Calculated properties

With r2SCAN+rVV10, we obtain for an unsupported (011) nanosheet comprising 8 cationic layers of orthorhombic Pca21-ZrO$_{2}$ (polar axis: c, adsorbed HF: 1 per face, cell area: 38 Å²) (remark: not checked against measurements; includes the effect of the field from its faces' net charge; the bare film is only metastable; it may have no barrier to the lower form; only metastable) a [E(slab + n HF) − E(bare slab) − n E(HF)]/n of -2.561 eV.